{"compound": "C10H22N4O10", "space_group": "C2", "method": "r2SCAN+rVV10", "electron effective mass along a [m_0]": 4.2, "electron m* (∥ b) [m_0]": 16}
{"compound": "BeBr2", "space_group": "Ibam", "method": "r2SCAN+rVV10", "bulk modulus divided by modulus of rigidity": 1.63, "speed of sound (longitudinal) [km/s]": 2.48, "S-wave velocity VS [km/s]": 1.44, "Debye velocity [km/s]": 1.60, "Debye temperature [K]": 160, "minimum lattice contribution to the thermal conductivity [W/mK]": 0.34}